{"compound": "Co₇Ge₃", "space_group": "C2/m", "method": "DFT (PBEsol)", "lowest zone-center optical phonon frequency (negative if imaginary) [1/cm]": 89.67}